Within harmonic transition-state theory on RPBE//rev-vdW-DF2, the elementary step AlI₃* → AlI₂* + I* on NiAl(110) (Al/Ni termination) precovered with 3.0 ethylcyclopentadienyl (EtCp) per nm² (slab area 1.64 × 10⁻¹⁴ cm² per cell) (remark: the saddle has no imaginary mode on a rigid slab; any barrier to entering the layer is left out; may be too fast, as any rise to the separated fragments isn't counted) is found to have a log10 of the reactive sticking probability at 300 °C, assuming no blocking by the layer of -15.6.
Within harmonic transition-state theory on optB88-vdW//rev-vdW-DF2, the elementary step Ru(CO)₄* → Ru(CO)₃* + CO* on Ru(0001) in the presence of 3.9 preadsorbed CO per nm² (slab area 1.02 × 10⁻¹⁴ cm² per cell) (remark: the same calculation in rev-vdW-DF2 missed its lab check on clean surfaces' barriers; the barrier may be far too high, as the top wasn't joined to the reactant; no saddle, as the path falls straight to the products; may be too fast, as any rise to the separated fragments isn't counted) is found to have a log10 of the reactive sticking probability at 300 °C, assuming no blocking by the layer of 0.0.